Simulation summary

According to DFT-r2SCAN, a complex of Si-site Hf and Si-site C in alpha-quartz silicon dioxide (net charge 0 e) has a net Bader charge of one silicon atom located 4.7 Å from the centre of the defect of 3.22 e.

According to r²SCAN-D4//PBE0-D3(BJ), the gas-phase reaction HfI4 + HF → HfFI3 + HI has a ΔrH(298 K) of -42.1 kJ/mol.